Task: estimate the r2SCAN result for alpha-barium dichromate.
Answer: shear modulus 14.7 GPa, modulus of elasticity in tension 37.8 GPa, Poisson's ratio 0.28, crystallographic density D_x 3.66 g/cm3, B 27.7 GPa and universal anisotropic index 0.64